Calculated properties

At the BEEF-vdW on rescaled rev-vdW-DF2 geometries level, Si-terminated C49-TiSi₂(021) with subsurface interstitial P (axes a < c < b, 1.2 P atoms/nm², most stable site up to 2.37 Å deep) (remark: the same calculation in rev-vdW-DF2 missed its lab check on pure metals; the real surface would probably be partly covered by its own adatoms; a host atom moved far off its site; metastable, as a structure with a displaced host atom lies over 1 eV lower) shows a P absorption energy E_abs referenced to gas-phase PH₃ − 3/2 H₂ (negative values are exothermic) of 2.60 eV and an energy relative to adsorbed P of 3.78 eV.

According to binary-encounter-Bethe (BEB) theory on G0W0 levels//ωB97X-D3(BJ), gaseous CuCl(NCMe) (name: (acetonitrile)chlorocopper) (remark: not checked against measurements) has a ⟨σ_ion v⟩ for Maxwellian electrons at kT_e = 2 eV of 4.6e-16 m³/s, a ⟨σ_ion v⟩ for Maxwellian electrons at kT_e = 3 eV of 3.1e-15 m³/s, a ⟨σ_ion v⟩ for Maxwellian electrons at kT_e = 5 eV of 1.7e-14 m³/s and a ⟨σ_ion v⟩ for Maxwellian electrons at kT_e = 10 eV of 8.6e-14 m³/s.

According to hybrid DFT (HSE06), a defect pair of a Ta atom occupying a Zr lattice site and a Ga atom occupying a Zr lattice site (Ta_Zr–Ga_Zr) in monoclinic ZrO₂ [No. 14] (charge +1, spin 1/2, about C1 symmetry, nucleus: O with 1 Ga at 1.91 Å and 2 Zr at 2.04 to 2.15 Å, 2.74 Å from the atom with the most spin) (remark: a lower, rearranged state exists) has an oxygen-17 hyperfine interaction tensor eigenvalue closest to zero of -0.09 MHz, a ¹⁷O A-tensor eigenvalue of intermediate magnitude of 0.11 MHz, an oxygen-17 hyperfine interaction tensor eigenvalue farthest from zero of -12.1 MHz and a core correction A1c to the ¹⁷O Fermi-contact hyperfine coupling of 3.05 MHz.

At the r2SCAN+rVV10 level, the reaction HF(g) → F(surface) + 1/2 H2(g) on F-covered Ru(101̄0) at a coverage of 26.2 F atoms/nm², starting from the clean surface (0.92 nm² surface cell) (remark: this method missed its lab check; a rebuilt layer, which a real surface needn't reach; its electronic state is in doubt; r2SCAN+rVV10's magnetism here may be an artefact) shows an integral reaction energy at this coverage, averaged from zero coverage of 0.11 eV.

At the TASK level, the C interstitial near the SiO₂/4H-SiC(112̄0) interface (1.3 Å into the amorphous SiO2 from interface 2, bonded to 1 C + 1 H + 1 O + 1 Si at charge +2, bonded to 1 O + 2 Si at charge -2) (remark: one site in one model; the defect moves or rebonds away from this site; the same calculation in HSE06 missed its lab check) shows an effective U for charge state +1 of -0.73 eV.

At the G0W0@ωB97X-D3(BJ)//ωB97X-D3(BJ) level, gaseous GeO2 (name: germanium dioxide) shows a binding energy of occupied level 1 counted down from the HOMO, degenerate levels counted once of 12.0 eV, a binding energy of occupied level 2 counted down from the HOMO, degenerate levels counted once of 13.4 eV, a binding energy of occupied level 3 counted down from the HOMO, degenerate levels counted once of 13.7 eV and a binding energy of occupied level 4 counted down from the HOMO, degenerate levels counted once of 16.7 eV.

At the r2SCAN-D4//ωB97X-D3(BJ) level, the gas-phase reaction Al(CH3CH(CH3)O)(CH3)2 + Si(OH)3(Si(OH)3) → Al(CH3CH(CH3)O)(Si(OH)3)(CH3) + Si(OH)3(CH3) (second reactant: a molecular model of an oxygen vacancy, which is an Si-Si bond; surface modeled: silica) (remark: not checked against measurements; another of the model's groups binds in the highest saddle, which may lie too low; a lower saddle may exist) shows a 298 K enthalpy of the transition structure for elementary step 1 of 2 on the singlet PES relative to infinitely separated reactants of -3.2 kJ mol⁻¹.

According to rev-vdW-DF2, subsurface N_i beneath Co/Si-terminated CoSi(100) (least tightly bound of 8 adsorbed N per cell (10.3 per nm²), incorporated at its most favorable site 2.15 to 4.3 Å into the slab, with the others kept on the surface) (remark: a whole plane shifted sideways, so it may depend on the slab's size; metastable, as a structure with a displaced host atom lies over 1 eV lower) has a maximum displacement of a substrate atom due to all N atoms in the supercell of 1.58 Å and a total host strain energy E_strain from all N atoms in the cell of 7.36 eV.